[Hf(OH)₆]²⁻(aq) + C₉H₇NO(aq) ⇌ [Hf(C₉H₆NO)(OH)₅]²⁻(aq) + H₂O, ligand, in any protonation state: 8-hydroxyquinolinate; PBE0-D3(BJ)/SMD//B3LYP-D4 with no outer waters (remark: not checked against measurements, and ωB97M-V/SMD's mean absolute error on binding constants is 9.3 log units); log10 of the equilibrium constant at 25 °C 1.5
hexagonal GeO₂, N–N defect pair (N(O)–N(O)), charge state 0; r²SCAN (remark: such values missed their lab check); initial-state Ge 2p binding-energy shift from the perfect crystal (one atom 1.9 Å from the defect's centre, the lower in value of 2 sorts there) 0.09 eV; initial-state Ge 2p binding-energy shift from the perfect crystal (one atom 1.9 Å from the defect's centre, the higher in value of 2 sorts there) 0.19 eV; initial-state Ge 2p binding-energy shift from the perfect crystal (one atom 2.6 Å from the defect's centre) -0.01 eV; initial-state O 1s binding-energy shift from the perfect crystal (one atom 2.7 Å from the defect's centre) -0.05 eV; initial-state O 1s binding-energy shift from the perfect crystal (mean over 3 atoms 2.9 Å from the defect's centre) 0.02 eV; initial-state Ge 2p binding-energy shift from the perfect crystal (one atom 3.0 Å from the defect's centre) 0.16 eV